First-principles data

AlMe2Cl adsorbed on bare Al(111) (coverage 0.91 per nm², intact) was studied in rev-vdW-DF2, where its shortest bond from adsorbate Cl to surface Al equals 2.44 Å.